DFT results

amorphous InGaZnO4 (cooled at 3 K/ps), Zn atom (bonded to 4 O; 3.96 Å from the defect) at an O vacancy holding one H (charge -1; as H on metal; the missing O was bonded to 3 In; nearest metals In at 1.9 Å, In at 1.9 Å, In at 2.0 Å, Zn at 2.9 Å and Ga at 3.5 Å) by r2SCAN (remark: such values missed their lab check; a learned potential made the glass; metals trap two of the electrons, and in HSE06 such forms are almost never as stable as charge +1; includes a lasting rearrangement of the glass) -> electric quadrupole interaction constant C_Q(⁶⁷Zn) 20.0 MHz, η (EFG) 0.79